First-principles data

Mg4SSeTe2 [P3m1, trigonal] by MACE-MPA-0 (machine-learned potential) (remark: without LO-TO splitting) => highest phonon wavenumber at q = 0 (without LO–TO splitting) 349 cm^-1
SnS, sheet, +0.8% uniaxial strain along a shortest lattice vector by PBEsol (remark: without LO-TO splitting) => highest phonon wavenumber at q = 0 (without LO–TO splitting) 298 cm^-1